DFT results

amorphous InGaZnO4, O atom (bonded to 1 In, 1 Ga and 1 Zn at 1.82 to 2.10 Å), defect-free, quenched sample 6 / r2SCAN with semicore states (remark: such values missed their lab check; a learned potential made the glass) / quadrupole coupling C_Q of ¹⁷O: -3.20 MHz